Compound; Symmetry; Case; Functional; Remark; Result
CrIr3; No. 194; neutral Cr vacancy (VCr), periodic cell with 24 atoms; DFT (PBEsol); doubtful; total spin moment ms of the cell 0.000 Bohr magnetons
Ca2Ir2In(100) surface; No. 127; 10.3 Å slab; DFT (PBEsol); -; density of states within about 0.2 eV of the Fermi energy 0.512 states/eV per atom
Ba2MgAl2As4; No. 12; -; r2SCAN+rVV10; -; average volume per atom 25.4 Å³ per atom
Pb5S4Se(110) surface; No. 87; 13.3 Å slab; SCAN+rVV10; -; electron affinity χ 3.42 eV